crystal & space group & method & formation energy [eV per atom] \\
\hline
SnLi2Se3 & Imm2, orthorhombic & r2SCAN & -0.96 \\